Hf4ZrSSe9 (space group Cm) by PET-MAD-S 1.6+D3(BJ) (machine-learned potential) => formation energy -1.59 eV/atom
AgSSe2SrY (space group Cmcm) by PBEsol => formation energy -1.60 eV/atom
CdPb3S4 (space group Pm-3m) by r2SCAN (remark: doubtful: it includes the strain energy of another functional's geometry) => formation energy -0.65 eV/atom
CNTa4 (space group C2/m) by r²SCAN+D3(BJ) => formation energy -0.86 eV/atom
La2Y4Sn3O2 (space group I4/mmm) by PBEsol => formation energy -1.63 eV/atom
CrSi2Ti5 (space group P-4m2) by MS1 (remark: doubtful: it includes the strain energy of another functional's geometry) => formation energy -0.28 eV/atom
Ni4Pt8TaV3 (space group I222) by r²SCAN+rVV10 (remark: doubtful: it includes the strain energy of another functional's geometry) => formation energy -0.48 eV/atom
B2 AgLa by MACE-MPA-0 (machine-learned potential) => formation energy -0.28 eV/atom
Al4La3LuO12 (space group Im-3m) by MACE-MPA-0 (machine-learned potential) => formation energy -3.41 eV/atom
Ti3Se5Te (space group P31m) by HSE06+D3(BJ) (remark: doubtful: it includes the strain energy of another functional's geometry) => formation energy -1.19 eV/atom
beta-Mn-type Al2CMo3 by r²SCAN+SOC => formation energy -0.22 eV/atom
AsHfPTi (space group P-3m1) by PBEsol => formation energy -1.22 eV/atom
Pt4S3Se5 (space group Pm) by r²SCAN-L (remark: doubtful: it includes the strain energy of another functional's geometry) => formation energy -0.39 eV/atom
AsCuTe3 (space group Cmc21) by r²SCAN+D4+SOC (remark: doubtful: it includes the strain energy of another functional's geometry) => formation energy 0.03 eV/atom
CsHSe (space group R3m) by r2SCAN => formation energy -0.85 eV/atom [experiment: CsHSe (Pm-3m): formation enthalpy = -36.7 kcal/mol (298 K)]
CoFe2Nb3Ti6 (space group Cmmm) by PET-OMat-S (machine-learned potential) => formation energy -0.17 eV/atom
Ga2PSb (space group Cm) by HSE06 => formation energy -0.33 eV/atom
NiSc2 (space group Fd-3m) by HSE06 (remark: doubtful: it includes the strain energy of another functional's geometry) => formation energy -0.37 eV/atom
Ba3Bi4In2 (space group C2/m) by optB88-vdW (remark: doubtful: it includes the strain energy of another functional's geometry) => formation energy -0.67 eV/atom
In2IrLa (space group Cmcm) by r²SCAN+SOC => formation energy -0.69 eV/atom
Al3GaS6 (space group Cm) by SevenNet-0 (machine-learned potential) => formation energy -0.95 eV/atom
AgCl3K (space group C2/c) by BEEF-vdW (remark: doubtful: it relaxed to a cell whose proportions differ from the given one's by over 8%) => formation energy -1.16 eV/atom
GePb4Te5 (space group I4) by r²SCAN+rVV10 => formation energy -0.38 eV/atom
Ca2GaSi (space group Amm2) by HSE06 (remark: doubtful: it includes the strain energy of another functional's geometry) => formation energy -0.53 eV/atom